{"compound": "clean GaN(10-10)", "system": "etch step SF6(g) → F (on 1 Ga) + SF5 (on 1 N) (SF6 breaking its S-F bond), in-plane cell area of 0.99 nm²", "method": "r²SCAN+rVV10", "remark": "not checked against measurements", "ΔE_ads prior to reaction (< 0 when bound) [eV]": -0.37, "ΔE_rxn from isolated reactants to product [eV]": -2.36}
{"compound": "β-Si₃N₄(0001) slab with 6.0 NH₂ and 6.0 NH surface sites per nm²", "system": "reaction Si-N-H* + Si2Cl6 → Si-N-Si(SiCl3)Cl2* + HCl (next cycle's ligand exchange; following N-H* + SiCl4 → N-SiCl3* + HCl and then N-SiCl3* + NH3 → N-SiCl2(NH2)* + HCl and then N-SiCl2(NH2)* + NH3 → N-SiCl(NH2)2* + HCl and then N-SiCl(NH2)2* + NH3 → N-Si(NH2)3* + HCl; the grafted Si is bonded to one NH of the surface; SiCl3 = trichlorosilyl), simulation cell of area 1.50 nm²", "method": "RPBE//r²SCAN+rVV10", "remark": "not checked against measurements", "ΔE_ads of the pre-reaction complex (negative when bound) [eV]": 0.40, "energy of the separated products relative to the separated reactants [eV]": 0.51, "energy of the separated products relative to the separated reactants for the best site identified [eV]": 0.31, "ΔE (separated reactants → adsorbed products, before desorption) [eV]": 0.58, "energy required to desorb the gaseous product [eV]": -0.07}
{"compound": "Si(111), with one H on each top Si atom", "system": "etch step (*Si)SiI3 + I(g) → *Si• + SiI4(g) (I• breaking the last Si-Si back bond; once the site has reacted with 2 HI), 1.15 nm² cell", "method": "rev-vdW-DF2//r²SCAN+rVV10", "remark": "not checked against measurements; without the halogen atom's spin-orbit coupling", "ΔE_ads before reaction (negative if bound) [eV]": -0.69}
{"compound": "hydrogen-terminated germanium (111) with one Ge-H bond per top-layer atom", "system": "etch step (*Ge)3GeH + CF3(g) → (*Ge)3Ge• + CHF3(g) (CF3• taking H), in-plane cell area of 1.25 nm²", "method": "RPBE//r²SCAN+rVV10", "remark": "not checked against measurements", "ΔE_ads prior to reaction (< 0 when bound) [eV]": 0.08, "energy of the separated products relative to the separated reactants [eV]": -1.58, "energy of the adsorbed products relative to the separated reactants [eV]": -1.50, "E_des of the gaseous product [eV]": -0.07}
{"compound": "α-cristobalite SiO₂(101) with a single-silanol surface concentration of 4.9 × 10¹⁴ cm⁻²", "system": "reaction O-Sn(NMe2)3* + H2O2 → O-Sn(NMe2)2(OOH)* + HNMe2 (co-reactant's ligand exchange; following O-H* + Sn(NMe2)4 → O-Sn(NMe2)3* + HNMe2; the grafted Sn is bonded to one O of the surface), simulation cell of area 1.63 nm²", "method": "rev-vdW-DF2//r²SCAN+rVV10", "remark": "not checked against measurements", "ΔE_ads of the pre-reaction complex (negative when bound) [eV]": -0.90, "energy of the separated products relative to the separated reactants [eV]": -0.27, "energy of the separated products relative to the separated reactants for the best site identified [eV]": -0.40, "ΔE (separated reactants → adsorbed products, before desorption) [eV]": -1.12, "energy required to desorb the gaseous product [eV]": 0.86}
{"compound": "bare hexagonal La2O3(0001)", "system": "etch step Br2(g) → Br and Br, at the surface (Br2 breaking its Br-Br bond), 1.20 nm² cell", "method": "RPBE//r²SCAN+rVV10", "remark": "not checked against measurements", "ΔE_ads prior to reaction (< 0 when bound) [eV]": -0.30, "ΔE_rxn from isolated reactants to product [eV]": -0.08}
{"compound": "clean (10-10)-oriented InN surface", "system": "reaction NH3(g) → NH2* + H* (dissociative adsorption; NH2 goes to the In atom and H to the N atom) at two top atoms that face each other across a trough (bare In and bare N), surface supercell of 1.61 nm²", "method": "rev-vdW-DF2//r²SCAN+rVV10", "remark": "not checked against measurements", "adsorption energy of the reactant before it reacts (negative values mean binding) [eV]": -1.33, "energy of reaction, from isolated reactants to product [eV]": -1.49}
{"compound": "H-covered 3C-SiC(001)-2×1", "system": "reaction AlCH3(g) + H* → AlH(CH3)* (insertion in a surface bond) at a surface Si atom, 1.52 nm² cell", "method": "HSE06-D3(BJ)//r²SCAN+rVV10", "remark": "not checked against measurements", "adsorption energy of the reactant before it reacts (negative values mean binding) [eV]": -0.70, "energy of reaction, from isolated reactants to product [eV]": -1.87}
{"compound": "fluorinated (10-10)-oriented wurtzite ZnO, fluorine areal density 11.9×10¹⁴ cm⁻²", "system": "ligand transfer F* + CF3COOH → CF3COO* + HF, which hands CF3COO to a top Zn atom (originally bonded to 4 F and 1 O), cell area 1.34 nm²", "method": "ωB97M-V//r²SCAN+rVV10", "remark": "not checked against measurements; the surface is metastable, as it has a lower form", "ΔE_ads before reaction (negative if bound) [eV]": -0.99, "reaction energy before product desorption, relative to the separated reactants [eV]": -0.56, "reaction energy ΔE = E(separated products) − E(separated reactants), lowest-energy surface structure found [eV]": -0.30}
{"compound": "(111)B-oriented GaAs with a clean 2×2 surface", "system": "reaction H2S(g) → SH* + H* (dissociative adsorption) at two atoms of one trimer (bare As and bare As), surface supercell of 1.66 nm²", "method": "r²SCAN+rVV10", "remark": "not checked against measurements", "adsorption energy of the reactant before it reacts (negative values mean binding) [eV]": -0.23}
{"compound": "a-HfO₂ with an areal fluorine density of 6.7×10¹⁴ cm⁻²", "system": "ligand transfer F* + B(CH3)3 → CH3* + BF(CH3)2, which hands CH3 to a top Hf atom (originally bonded to 5 F and 1 O), cell area 1.19 nm²", "method": "ωB97M-V//r²SCAN+rVV10", "remark": "not checked against measurements; one patch of a glass that a learned potential made; the surface is metastable, as it has a lower form", "ΔE_ads before reaction (negative if bound) [eV]": -0.68, "net reaction energy including product desorption, relative to the separated reactants [eV]": 0.66, "reaction energy before product desorption, relative to the separated reactants [eV]": 0.14, "energy change on desorption of the gaseous product [eV]": 0.52}
{"compound": "bare Ni(111)", "system": "reaction SiMe3(NMe2) → SiMe3* + NMe2* (dissociative adsorption), 0.83 nm² cell", "method": "rev-vdW-DF2//r²SCAN+rVV10", "remark": "not checked against measurements", "adsorption energy of the reactant before it reacts (negative values mean binding) [eV]": -0.94, "product energy referenced to the separated reactants, at the energetically preferred site found [eV]": -1.09}
{"compound": "clean (10-10)-oriented AlN surface", "system": "reaction Al(CH3)3(g) → Al(CH3)2* + CH3* (dissociative adsorption; Al(CH3)2 goes to the N atom and CH3 to the Al atom) at two top atoms that face each other across a trough (bare Al and bare N), surface supercell of 1.23 nm²", "method": "r²SCAN+rVV10", "remark": "not checked against measurements", "adsorption energy of the reactant before it reacts (negative values mean binding) [eV]": -3.02, "energy of reaction, from isolated reactants to product [eV]": -3.36}
{"compound": "H-covered Ge(001)-2×1", "system": "reaction Ge2H6(g) + H* → GeH3* + GeH4(g) (exchange with a surface group; the molecule's Ge atom gives one of its own H atoms to the leaving group, and takes the surface's) at a surface Sn atom next to Ge, 2.56 nm² cell", "method": "HSE06-D3(BJ)//r²SCAN+rVV10", "remark": "not checked against measurements", "adsorption energy of the reactant before it reacts (negative values mean binding) [eV]": -0.54, "ΔE_rxn from the separated reactants to the separated products, at the most favourable site found [eV]": -0.47}
{"compound": "hydroxylated α-phase Al₂O₃(0001) at 15.3 bridging OH per nm²", "system": "reaction O-H* + Ga(NMe2)3 → O-Ga(NMe2)2* + HNMe2 (first ligand exchange), simulation cell of area 1.37 nm²", "method": "RPBE//r²SCAN+rVV10", "remark": "not checked against measurements", "ΔE_ads of the pre-reaction complex (negative when bound) [eV]": 0.55, "energy of the separated products relative to the separated reactants for the best site identified [eV]": -0.33}
{"compound": "Si₂N₂O (amorphous, surface groups per nm²: 1.7 NH₂, 3.4 OH, 3.4 NH)", "system": "etch step (*NH)2(*O)SiF + HCl(g) → (*NH)(*O)SiClF + *NH2 (HCl breaking the Si-N back bond), Si site with initial bond lengths Si–F 1.59 Å, Si–O 1.64 Å, Si–N 1.69 and 1.71 Å, 1.71 Å bond cleaved, 1.18 nm² cell", "method": "rev-vdW-DF2//r²SCAN+rVV10", "remark": "not checked against measurements; a proton is already shared or passed in the adsorbed state; one patch of a glass that a learned potential made; one site of one small amorphous model; the surface is metastable, as it has a lower form", "ΔE_ads prior to reaction (< 0 when bound) [eV]": -0.85}